First-principles data

Calculations on zinc-blende GaBi (F-43m) with PET-MAD-S 1.6 (machine-learned potential) yield a volume of 32.1 Å³/atom.
Calculations on Ta2MoCN2 (Amm2) with PBEsol yield a lowest Γ-point phonon frequency excluding acoustic modes (imaginary reported as negative) of 181.1 cm-1.
With PBE, we obtain for the (11-20) surface of BaSnF6 (R-3) (3.8 Å film) a γ_surf of 0.19 J/m².
With LDA, we obtain for a neutral vacancy on the As sublattice (V_As) in Ga3P2As (#119) (30-atom supercell, referenced to the pure elements) a formation enthalpy of 3.06 eV.